* Tl₄CdNb₂O₈ (space group C2/m, monoclinic): HSE06 hybrid DFT calculated Eg (direct) 3.19 eV, calculated SOC-corrected band gap 3.13 eV, mass per unit volume 6.24 g/cm³, decomposition energy (negative if stable) 24 meV/atom